DFT results

KSrSb (space group P4/nmm); PBEsol; conduction-band effective mass 0.22 m_e
Hf2MoSe2Te4 (space group P3m1); r2SCAN+rVV10; average DOS within approximately ±0.2 eV of the Fermi level 0.274 states/eV per atom
In3GaTeSe3 (space group R3m); HSE06+D3; calculated electronic band gap 0.89 eV
Zr4HfCrN6 (space group C2/m); PET-OMat-S (machine-learned potential); arithmetic mean of the Voigt and Reuss shear moduli 88.86 GPa; Hill-averaged Young's modulus 224.3 GPa; Poisson's ratio νH in the Hill approximation 0.262; longitudinal sound velocity vl (polycrystalline) 6.163 km s⁻¹; polycrystalline transverse sound velocity 3.499 km s⁻¹; Debye temperature from elastic constants 493.1 K